DFT results

At the PET-MAD-S 1.6 (machine-learned potential) level, Hf2Zr2CN3 in Pmmm shows a bulk modulus K of 214 GPa.

At the MACE-MPA-0 (machine-learned potential) level, Ag1 La1 Pt1 in P4/nmm, #129 shows a bulk modulus K of 77 GPa.

According to DFT (r2SCAN), Au1 Mg6 Zn1 in I4/mmm, #139 has a V/N of 20.0 Å^3/atom.

At the r²SCAN+D3(BJ) level, As1 O6 Sb1 Sc2 in R3m, #160 shows an E_form of -2.58 eV per atom.

At the M08-SO level, ZnHgTe2 in P3m1 (-3% biaxial strain in the (11-20) plane) shows a calculated E_g (direct) of 2.268 eV.

According to DFT (r2SCAN), Cs2RbMg3H9 in R-3m (-3% uniaxial strain along [11-20], other dimensions held) (remark: without LO-TO splitting) has a highest Γ-point phonon frequency of 1304 1/cm.

According to r²SCAN+SOC, Ni2 Rh1 Ti1 in I4/mmm, #139 (at 4.5 GPa) has a mean density of states in a window of roughly ±0.2 eV centred on E_F of 0.664 states/eV per atom, a highest spin moment of any atom of 0.483 Bohr magnetons and a largest orbital moment magnitude on any atom of 0.036 Bohr magnetons.

At the rev-vdW-DF2 level, Zn2Cd2SeTe3 in C2 (remark: doubtful: it includes the strain energy of another functional's geometry) shows an E_form of -0.45 eV per atom.